GGA-PBEsol run on FeCoB2 (space group Amm2) finished: E_form = -0.4 eV per atom
r2SCAN+D3(BJ) run on BaBiTe2F (space group C2/m) finished: E_form = -1.8 eV per atom
GGA-PBEsol run on BaRuN3 (space group Cmcm) finished: E_form = -0.4 eV per atom
HSE06 run on AlGa3Sn4Se4 (space group Pm) (remark: doubtful: it includes the strain energy of another functional's geometry) finished: E_form = -0.3 eV per atom
vdW-DF3-opt1 run on Cs3KPd2H4 (space group Amm2) finished: E_form = -0.3 eV per atom
MACE-MPA-0 (machine-learned potential) run on CaLaAl4 (space group F-43m) finished: E_form = -0.4 eV per atom
HSE06 run on RbZn2Cl5 (space group C2) finished: E_form = -1.5 eV per atom
LDA run on Pd4NiAgSn2 (space group Pmmm) (remark: doubtful: it includes the strain energy of another functional's geometry) finished: E_form = -0.3 eV per atom
r²SCAN run on Mo5Al2C3 (space group R-3m) finished: E_form = -0.1 eV per atom
PET-OMAD-S+D3(BJ) (machine-learned potential) run on Zr3TeS5 (space group P31m) finished: E_form = -1.5 eV per atom
mBEEF run on K2MnFeC6N6 (space group Fm-3m) (remark: doubtful: it includes the strain energy of another functional's geometry) finished: E_form = -0.3 eV per atom
GGA-PBEsol run on Lu3InO6 (space group R-3) finished: E_form = -3.1 eV per atom
rev-vdW-DF2 run on PtHg5 (space group P-62m) (remark: doubtful: it includes the strain energy of another functional's geometry) finished: E_form = 0.2 eV per atom
r²SCAN run on UAsS (space group I4/mmm) (remark: doubtful: it includes the strain energy of another functional's geometry) finished: E_form = -1.4 eV per atom
r2SCAN+rVV10 run on YAu3B2 (space group P6/mmm) (remark: doubtful: it includes the strain energy of another functional's geometry) finished: E_form = 0.1 eV per atom
rev-vdW-DF2 run on HfTiS3Se (space group Pm) finished: E_form = -1.5 eV per atom
SCAN+rVV10 run on MoMnCrO6 (space group P312) (remark: not the ground state; doubtful: it includes the strain energy of another functional's geometry) finished: E_form = -2.2 eV per atom
mBEEF run on Fe2Ni9Si (space group P4/mmm) (remark: doubtful: it includes the strain energy of another functional's geometry) finished: E_form = -0.2 eV per atom
LDA run on GaB2NSb2 (space group P3m1) finished: E_form = 0.1 eV per atom
GGA-PBEsol run on Al4BN4Sb (space group R3m) finished: E_form = -0.8 eV per atom
revTPSS run on Hf4RuAg3 (space group P4/mmm) finished: E_form = -0.1 eV per atom
GGA-PBEsol run on MgZn3Se2Te2 (space group Cmm2) finished: E_form = -0.6 eV per atom
r2SCAN+rVV10 run on CdSnO2Br2 (space group P4mm) finished: E_form = -1.2 eV per atom
r²SCAN run on YSc3InN5 (space group Imm2) finished: E_form = -1.7 eV per atom